Calculated properties

| Compound | Symmetry | Method | Density [g/cm^3] | Mean NN distance [Å] | Unit-cell edge length a [Å] | c [Å] | Mean Al–neighbor distance (4 nearest neighbors) [Å] | Mean In–neighbor distance (4 nearest neighbors) [Å] |
|---|---|---|---|---|---|---|---|---|
| InAlSrGe2O8 | P3 | r2SCAN meta-GGA | 4.100 | 1.818 | 5.470 | 7.859 | 1.773 | 2.023 |